DFT results

We ran PBE on Ag<sub>9</sub>InSbBi (P3m1, trigonal) and found that its crystallographic density D<sub>x</sub> is 9.809 g/cm³, its mean distance to the closest neighbouring atom is 2.995 Å, its a is 6.093 Å, its length of lattice vector c is 7.457 Å and its average Sb-site bond length (12 nearest neighbors) is 3.042 Å.
We ran HSE06 on BC8 C and found that its theoretical minimum vertical band gap is 3.499 eV. As measured, C (diamond, Fd-3m) has a smallest direct gap of 7.3 eV (298 K).
We ran LDA on VMoS2Se2 (P-6m2) and found that its atomic volume is 18 Å³/atom.
We ran r2SCAN on LiMnF<sub>5</sub> (C2/c, monoclinic) and found that its net magnetization is 0.4 μB/atom.
When CdZnTe<sub>2</sub> (P3m1, trigonal) is calculated with PBEsol, the shear modulus (VRH average) is 17.88 GPa, the Young's modulus (Voigt–Reuss–Hill average) is 47.39 GPa, the C<sub>11</sub> is 68.63 GPa, the C<sub>12</sub> is 34.40 GPa and the C<sub>13</sub> is 28.54 GPa.
We ran SCAN on Mg<sub>2</sub>ZnO<sub>3</sub> (P-3m1, trigonal) (+1% (11-20) biaxial strain, out-of-plane dimension fixed) and found that its orientationally averaged effective hole mass (harmonic average) is 1.105 mₑ.
We ran SevenNet-0+D3(BJ) (machine-learned potential) on Na<sub>2</sub>TaNbO<sub>6</sub> (R3, rhombohedral) (biaxially strained by -3% in the (0001) plane) (remark: without LO-TO splitting) and found that its top zone-centre optical mode is 933 cm⁻¹.
When MgZn13 (Fm-3c) is calculated with SevenNet-l3i5 (machine-learned potential), the shear modulus (VRH average) is 11.87 GPa, the Young's modulus (Voigt–Reuss–Hill average) is 33.66 GPa, the C<sub>11</sub> is 92.87 GPa, the C<sub>12</sub> is 55.28 GPa, the C<sub>44</sub> is 8.66 GPa and the Poisson's ratio from the Hill-averaged bulk and shear moduli is 0.417.